Computed values

With BEEF-vdW, we obtain for the (001) surface of PdAg2 (space group Pnma) (18.1 Å film) a near-Fermi-level density of states (DOS, window half-width ≈ 0.2 eV) of 0.321 states/eV per atom.
Calculations on the (11-20) surface of ScInSe2 (space group R-3m) (7.7 Å film) with SevenNet-0 (machine-learned potential) yield an E_surf of 0.4 J/m^2.
With r2SCAN+SOC, we obtain for a neutral Ca interstitial in CaRuPtSi2 (space group I-4m2) (25-atom cell, from the pure elements) a formation energy E_f of 5.3 eV.
With TASK, we obtain for the (010) surface of SrSnS2 (space group Cm) (5.9 Å film) a conduction band minimum below the vacuum level of 1.0 eV.
With DSH, we obtain for KCsSeF6 (space group P312, no. 149) a calculated largest Eg near the Fermi energy of 8.736 eV and a calculated HOMO-LUMO energy gap ΔEHL of 8.736 eV.
With DFT-HSE06, we obtain for Ga4Al3In3P4Sb6 (space group Cm) a calculated electronic band gap of 0.6 eV.
With DFT-r2SCAN, we obtain for Cu2AgZnLi10 (space group C2, no. 5) a heat of formation of 0.0 eV atom⁻¹.
With DFT-HSE06, we obtain for the La(Ba) defect (12-fold site) in IrSr6Ba8 (space group R-3, no. 148) (1-in-16 replacement) a near-Fermi-level density of states (DOS, window half-width ≈ 0.4 eV) of 1.064 states/eV per atom.
With DFT-r2SCAN, we obtain for the Ge(Si) defect in Rh2CaSi2 (space group I4/mmm, no. 139) (1-in-10 replacement) a lattice parameter a of 4.080 angstrom, a unit-cell parameter c of 10.04 angstrom, an average distance from the dopant site to its 5 nearest neighbors of 2.474 angstrom and a change in average atomic volume of 0.727 %.
Calculations on the P(N) defect in AlZr4N2 (space group Cmcm, no. 63) (25% P-doped) with DFT-r2SCAN yield a lattice parameter a of 3.426 angstrom, a unit cell dimension b of 11.40 angstrom, a unit-cell parameter c of 12.14 angstrom, an average distance from the dopant site to its 6 nearest neighbors of 2.556 angstrom and a change in average atomic volume of 6.768 %.
With DFT-PBEsol, we obtain for a substitutional vanadium impurity at the Ti site in Ti2NbHf2C5 (space group R-3m, no. 166) (1-in-8 replacement) a substitution energy of 1.1 eV.
Calculations on La4Ac2O8IBr (space group I4/mmm, no. 139) with DFT-PBEsol yield an average electron effective mass of 0.45 m0.
With DFT-r2SCAN, we obtain for the Te(P) defect in Al2GaPSb2 (space group Cm, no. 8) (1-in-6 replacement) (remark: doubtful) a substitution energy of 1.2 eV.
With DFT-PBEsol, we obtain for the Pd(Cu) defect in Cu4RhTa (space group F-43m, no. 216) (3.12% Pd-doped) a near-Fermi-level density of states (DOS, window half-width ≈ 0.4 eV) of 0.427 states/eV per atom.
With DFT-r2SCAN, we obtain for the Au(Mg) defect in CdMgSSe (space group P4/mmm, no. 123) (1-in-8 replacement) (remark: doubtful: it includes the strain energy of another functional's geometry) a substitution energy of 4.1 eV.
Calculations on a (100)-oriented slab of NiAgO2 (approximately 10 Å thick, indexed in the ordered unit cell, with S on the outermost O sites) with DFT-PBEsol yield a WF of 5.3 eV.
Calculations on the Co4MoNb (10-10) surface (space group P-3m1, no. 164) (8.1 Å slab) with HSEsol (remark: doubtful) yield a largest single-site spin moment (m_max) of 2.043 μB.
With DFT-HSE06, we obtain for the (110) surface of TiTa2NbC4 (space group P4/mmm) (4.4 Å film) a near-Fermi-level density of states (DOS, window half-width ≈ 0.2 eV) of 0.288 states/eV per atom.
With DFT-r2SCAN, we obtain for the WP2 (0 1 0) surface (space group C2/m, no. 12) (4.7 Å slab) an E_surf of 1.9 J/m^2.
Calculations on P substituting for O (site 1 of 3) in Sr2ZnO3 (space group Pnma) (1 in 24) with HISS yield a calculated largest Eg near the Fermi energy of 1.953 eV, a calculated HOMO-LUMO energy gap ΔEHL of 1.891 eV, a total spin magnetic moment of the cell of 1 μB and a largest single-site spin moment (m_max) of 0.421 μB.
Calculations on the neutral O(i) defect in TiLaO3 (space group R-3c, no. 167) (simulation box of 30 atoms) with HSE12s yield a near-Fermi-level density of states (DOS, window half-width ≈ 0.4 eV) of 0.267 states/eV per atom.
Calculations on Cd2HfMg (space group P4/mmm, no. 123) with DFT-PBEsol yield a near-Fermi-level density of states (DOS, window half-width ≈ 0.4 eV) of 0.451 states/eV per atom.
With DFT-r2SCAN, we obtain for the Si(Ga) defect (4-fold site) in Ga2Rh2Sr (space group Cmme, no. 67) (1-in-12 replacement) a near-Fermi-level density of states (DOS, window half-width ≈ 0.4 eV) of 0.393 states/eV per atom.
Calculations on the CuLi4NCl2 (1 0 0) surface (space group Immm, no. 71) (9.0 Å slab) with SCAN (remark: doubtful: it includes the strain energy of another functional's geometry) yield an E_surf of 1.0 J/m^2.